| crystal | symmetry | theory | remark | calculated band gap [eV] |
|---|---|---|---|---|
| CrRu2Ga | Fm-3m | hybrid DFT (HSE06) | doubtful | 0.00 |